Simulation summary

| Compound | System | Theory | Remark | log10 of the reactive uptake coefficient at 300 °C, excluding site blocking by the layer |
|---|---|---|---|---|
| dissociation of adsorbed CH3CH2I into adsorbed CH2CH2I and H on F-precovered Ir(111) (11.6 F atoms per nm²) | 1.03 nm² cell | harmonic transition-state theory on rev-vdW-DF2 | this method missed its lab check on clean surfaces' barriers; any barrier to entering the layer is left out | 0.0 |
| decomposition of Si2H6* to SiH3SiH2* + H* on Ni/Si-terminated NiSi(111) preloaded with 1.9 (EtCp)/nm² | 1.54 nm² cell | harmonic transition-state theory on optB88-vdW//rev-vdW-DF2 | the same calculation in rev-vdW-DF2 missed its lab check on clean surfaces' barriers; any barrier to entering the layer is left out | -0.7 |